DFT-r2SCAN gives interstitial Cl in a non-crystalline In-Ga-Zn mixed oxide (In:Ga:Zn = 1:1:4 by moles of metal) (remark: a learned potential made the glass; not checked against measurements; a lower hop is often missed; one hop doesn't show how mobile it is) a standard deviation over sites of the lowest single-hop barrier (charge -1, Cl moves to another place) of 0.68 eV.